Calculated properties

Q: What does PBE give for BSTi2 (P63/mmc) (NSP calculation)?
A: The density is 4.32 g/cm³, the cohesive energy is 6.07 eV/atom and the density of states at the Fermi level is 0.58 per eV per atom.

Task: estimate the PBE result for BCu2Pt6 (Fm-3m).
Answer: density 16.78 g/cm³, decomposition energy (negative if stable) 21 meV atom⁻¹, cohesive energy 5.31 eV/atom and density of states at the Fermi level 0.85 per eV per atom

In experiments on Na3P (P63/mmc), the density is 1.74 g/cm³.
Q: What does LAK give for Na3As-type Na3P?
A: The density is 1.85 g/cm³ and the decomposition energy (negative if stable) is -169 meV atom⁻¹.

Task: estimate the r2SCAN result for KO3Sb (Fd-3m).
Answer: density 4.81 g/cm³, decomposition energy (negative if stable) 20 meV atom⁻¹ and cohesive energy 4.15 eV/atom

Task: estimate the r2SCAN+U result for F6TcV (P312).
Answer: density 3.71 g/cm³

Task: estimate the PBE result for Ca3Zn2P2H4 (I4/mmm).
Answer: density 3.12 g/cm³, decomposition energy (negative if stable) 20 meV atom⁻¹ and cohesive energy 2.80 eV/atom

Task: estimate the r2SCAN+U result for Cr2VO6 (P21).
Answer: density 4.77 g/cm³, decomposition energy (negative if stable) 29 meV atom⁻¹ and density of states at the Fermi level 0.06 per eV per atom

In experiments on TlI (Cmcm), the cohesive energy is 2.1 eV per atom. In experiments on TlI (yellow, Cmcm), the density is 7.09 g/cm³.
Task: estimate the r2SCAN result for TlI (Fm-3m).
Answer: density 6.28 g/cm³, decomposition energy (negative if stable) -321 meV atom⁻¹ and cohesive energy 2.43 eV/atom

Q: What does r2SCAN give for O4ScTa (I-4m2)?
A: The density is 6.10 g/cm³, the decomposition energy (negative if stable) is 31 meV atom⁻¹ and the cohesive energy is 7.34 eV/atom.

Q: What does PBE give for FeHfTa4O13 (Cm)?
A: The density is 7.25 g/cm³, the decomposition energy (negative if stable) is 33 meV atom⁻¹, the cohesive energy is 7.17 eV/atom and the density of states at the Fermi level is 0.25 per eV per atom.

Q: What does PBEsol give for AsGePa2Te2 (P42/mmc)?
A: The density is 9.94 g/cm³ and the density of states at the Fermi level is 0.97 per eV per atom.

Task: estimate the r2SCAN result for EuH2O2 (P-3m1).
Answer: density 4.89 g/cm³, decomposition energy (negative if stable) 19 meV atom⁻¹, cohesive energy 4.41 eV/atom and density of states at the Fermi level 0.32 per eV per atom